Formula & System & Theory & Remark & Stable charge across the gap of 4H-SiC [e] \\
\hline
substitutional C at the Si site near the interface between SiO2 and the polar faces of 4H-SiC & 2.1 Å into amorphous SiO2 from interface 1 (Si face, (0001), of 4H-SiC), site bonded to 4 O & HISS & one site in one model; shallow levels aren't counted; includes a wider rearrangement of the stack & 0.00 \\
interstitial oxygen near the 4H-SiC(0001)/Al2O3 interface & 4.6 Å into the amorphous Al2O3 from interface 2, the C face, (000-1), of 4H-SiC against Al2O3, bonded to 3 Al at charge -2 & TASK & one site in one model; shallow levels aren't counted & -2 \\